DFT results

## K8Ag2MoS8 (space group C2)
r2SCAN results
modulus of rigidity (G): 6 GPa
modulus of elasticity: 15 GPa

## LaRhGa4Ge2 (space group P4/mmm)
r2SCAN results
modulus of rigidity (G): 31 GPa
modulus of elasticity: 83 GPa